First-principles data

## Mo6CuPt in Pm-3
MS2 results
remark: doubtful: it includes the strain energy of another functional's geometry
ΔE_mix vs. Pm-3n Mo3Pt and Pm-3n Mo3Cu: -8.425 meV/atom